Simulation summary

crystal & space group & functional & result & experiment \\
\hline
beta-MoSi2 & P6222 & PBEsol & strong-absorption onset (α = 10 μm⁻¹) 1.232 eV; reflectivity at 589 nm 52.26 %; n(589 nm) 4.742; n(193 nm) 2.109; optical extinction coefficient at a wavelength of 193 nm 3.594 & MoSi2 (I4/mmm): refractive index = 4.732 (along c) \\
Pb8Se3TeS4 & Pm & r2SCAN & strong-absorption onset (α = 10 μm⁻¹) 1.642 eV; reflectivity at 589 nm 47.58 %; n(589 nm) 5.155; optical extinction coefficient at a wavelength of 589 nm 1.204; n(193 nm) 0.903; optical extinction coefficient at a wavelength of 193 nm 1.483 & - \\
Zn2SnGeN4 & Pmn2_1 & mBJ & strong-absorption onset (α = 10 μm⁻¹) 3.735 eV; reflectivity at 589 nm 17.64 %; n(589 nm) 2.431; optical extinction coefficient at a wavelength of 589 nm 0.189; n(193 nm) 2.491; optical extinction coefficient at a wavelength of 193 nm 0.905 & - \\
orthorhombic CaZrO3 & Pnma & rSCAN & strong-absorption onset (α = 10 μm⁻¹) 4.924 eV; reflectivity at 589 nm 12.85 %; n(589 nm) 2.118; optical extinction coefficient at a wavelength of 589 nm 0.000; n(193 nm) 2.469; optical extinction coefficient at a wavelength of 193 nm 1.235 & refractive index = 2.05 (orthorhombic perovskite, at 589 nm, least principal value) \\
Rh2P2SeS & P2_1 & BEEF-vdW & strong-absorption onset (α = 10 μm⁻¹) 1.615 eV; reflectivity at 589 nm 53.71 %; n(589 nm) 5.421; optical extinction coefficient at a wavelength of 589 nm 2.369; n(193 nm) 1.272; optical extinction coefficient at a wavelength of 193 nm 1.942 & - \\
MgV3O4F4 & Pm & PBEsol & strong-absorption onset (α = 10 μm⁻¹) 0.425 eV; reflectivity at 589 nm 8.931 %; n(589 nm) 1.579; optical extinction coefficient at a wavelength of 589 nm 0.533; n(193 nm) 2.018; optical extinction coefficient at a wavelength of 193 nm 0.912 & - \\
magnesium sulfate (MgSO4) & F-43m & MS1 & strong-absorption onset (α = 10 μm⁻¹) 8.756 eV; reflectivity at 589 nm 2.506 %; n(589 nm) 1.376; optical extinction coefficient at a wavelength of 589 nm 0.000; n(193 nm) 1.484; optical extinction coefficient at a wavelength of 193 nm 0.000 & MgSO4 (orthorhombic): refractive index = 1.56 (at 589 nm, 298 K) \\
CsNa5As2 & P3m1 & TASK & strong-absorption onset (α = 10 μm⁻¹) 2.841 eV; reflectivity at 589 nm 17.45 %; n(589 nm) 2.425; optical extinction coefficient at a wavelength of 589 nm 0.143; n(193 nm) 1.587; optical extinction coefficient at a wavelength of 193 nm 1.463 & - \\
Si4AsN3O2 & P1 & TM & strong-absorption onset (α = 10 μm⁻¹) 4.150 eV; reflectivity at 589 nm 14.88 %; n(589 nm) 2.256; optical extinction coefficient at a wavelength of 589 nm 0.000; n(193 nm) 2.295; optical extinction coefficient at a wavelength of 193 nm 1.205 & - \\
Sc2CrO6 & I-42m & TASK & strong-absorption onset (α = 10 μm⁻¹) 2.918 eV; reflectivity at 589 nm 18.89 %; n(589 nm) 2.538; optical extinction coefficient at a wavelength of 589 nm 0.000; n(193 nm) 2.107; optical extinction coefficient at a wavelength of 193 nm 0.858 & - \\
lead metastannate (PbSnO3) & C2/m & HSE06 & strong-absorption onset (α = 10 μm⁻¹) 3.730 eV; reflectivity at 589 nm 14.59 %; n(589 nm) 2.236; optical extinction coefficient at a wavelength of 589 nm 0.000; n(193 nm) 2.168; optical extinction coefficient at a wavelength of 193 nm 0.914 & - \\
beta-ruthenium tetraphosphide & - & r2SCAN & strong-absorption onset (α = 10 μm⁻¹) 1.971 eV; reflectivity at 589 nm 43.77 %; n(589 nm) 4.805; optical extinction coefficient at a wavelength of 589 nm 0.696; n(193 nm) 2.094; optical extinction coefficient at a wavelength of 193 nm 2.957 & - \\
MgAg2SnSe4 & C2 & r2SCAN & strong-absorption onset (α = 10 μm⁻¹) 1.823 eV; reflectivity at 589 nm 29.62 %; n(589 nm) 2.900; optical extinction coefficient at a wavelength of 589 nm 1.128; n(193 nm) 2.105; optical extinction coefficient at a wavelength of 193 nm 1.649 & - \\
Mg4Te3SO16 & P-43m & SCAN0 & strong-absorption onset (α = 10 μm⁻¹) 6.995 eV; reflectivity at 589 nm 2.493 %; n(589 nm) 1.375; optical extinction coefficient at a wavelength of 589 nm 0.000; n(193 nm) 1.596; optical extinction coefficient at a wavelength of 193 nm 0.033 & - \\
Sr2In3GaS8 & P222 & HSE06 & strong-absorption onset (α = 10 μm⁻¹) 4.256 eV; reflectivity at 589 nm 15.61 %; n(589 nm) 2.307; optical extinction coefficient at a wavelength of 589 nm 0.000; n(193 nm) 2.688; optical extinction coefficient at a wavelength of 193 nm 1.349 & - \\
RhPS & P2_13 & HSE06 & strong-absorption onset (α = 10 μm⁻¹) 2.722 eV; reflectivity at 589 nm 35.95 %; n(589 nm) 3.994; n(193 nm) 2.096; optical extinction coefficient at a wavelength of 193 nm 2.170 & - \\